Calculations on the GaN(0001)/AuZn interface with r²SCAN with HSE06 band edges (remark: this method failed its lab check) yield an electron barrier of 0.86 eV and a hole barrier of 2.30 eV.
Calculations on P6422 TaSi2(10-10) on C2/m HgCdO2(100) with r²SCAN+rVV10 yield a shortest distance across of 1.64 Å and an interface dipole of -0.68 eV.
Calculations on the AlN(000-1)/α-FeSi2 interface with r²SCAN yield an interface energy of 1.67 J/m².
Calculations on CaTe(100) (Fm-3m) on a CaF2(111) (Fm-3m) substrate with r²SCAN+rVV10 yield a work of separation of 0.50 J/m², a shortest distance across of 2.29 Å and an interface dipole of 0.81 eV.
Calculations on a TiN(001)/VSi-terminated V3Si(001) stack with r²SCAN+rVV10 yield a work of separation of 2.56 J/m², a work of adhesion (at most twice the metal's surface energy) of 2.56 J/m², a contact angle of 64 degrees and a spacing of 2.04 Å.
With r²SCAN+rVV10, we obtain for Pbam Pb3O4(110) on Cmcm BaZnOS(110) a work of separation of 0.74 J/m², a shortest distance across of 1.97 Å and an interface dipole of -0.11 eV.
With r²SCAN+rVV10, we obtain for W2C(101) (Pbcn) on a Zr3GeO8(101) (I-42m) substrate a shortest distance across of 2.02 Å and an interface dipole of 0.99 eV.
With r²SCAN+rVV10, we obtain for B6P(10-11) (R-3m) on a Cs2HgO2(001) (I4/mmm) substrate a work of separation of 0.28 J/m², a shortest distance across of 3.87 Å and an interface dipole of 2.26 eV.
With r²SCAN+rVV10 with HSE06 band edges, we obtain for NdOBr(001) (P4/nmm)/CuAlO2(01-12) (R-3m) (remark: 4f levels left out) a valence offset (film less substrate) of -2.33 eV and a conduction offset (film less substrate) of -0.34 eV.
With r²SCAN+rVV10 with HSE06 band edges, we obtain for Sb2Te3 on WSSe (remark: this method failed a lab check: barrier for holes) a hole barrier from the lower sheet into the upper of -0.072 eV.
With r²SCAN+rVV10, we obtain for a Ni(111)/Ca-terminated CaTiO3(010) stack a spacing of 2.18 Å.
With r²SCAN, we obtain for a 4H-SiC channel with an amorphous ZrO1.22N0.52 dielectric (remark: a learned potential made the glass) an insulator density of 5.437 g/cm³ and an insulator's optical permittivity of 5.655.